First-principles data

compound; case; method; remark; Si···Br separation of the attacked centre and the guest molecule's Br [Å]
organosilicate glass (SiCOH) with one methyl group to three Si (modelled as Si30C10O55H30); reaction Si-CH3 + HBr → Si-Br + CH4 of one molecule with one Si-CH3 bond, at one 1.83 Å bond picked as typical, with the attacked Si bonded to 3 O and 1 C, and the leaving C to 3 H and 1 Si at angles of 109°, 111° and 112° to the bond, in the product; r²SCAN+rVV10; the glass is a bond-switching model; 2.19